Within HSE, the (311) GaSc3 surface (Pm-3m, no. 221) (7.8 Å thick) is found to have a work function Φ of 3.34 eV.